First-principles data

| crystal | symmetry | functional | remark | top optical phonon [cm⁻¹] |
|---|---|---|---|---|
| TaRhCo4 | F-43m | GGA-PBEsol | without LO-TO splitting | 387 |